| Formula | System | Method | Remark | Al 2p3/2 binding energy (referenced to the Fermi level, calibrated to one measured line) [eV] |
|---|---|---|---|---|
| clean TiN(100) slab | Al atom (in CH3AlCl; bonded to C and Cl, and to N and Ti of the surface) of the adsorbed product of the step AlMe2Cl → AlMeCl* + Me*, adsorbed at a surface density of 0.86 × 10¹⁴ per cm² | PBEsol ΔSCF on r2SCAN+rVV10 geometries | its lab check passed, but had no case like this; the program warned about the relaxation's electronic state; its calibration, in a metal, may not carry over; the product may have lower forms | 72.95 |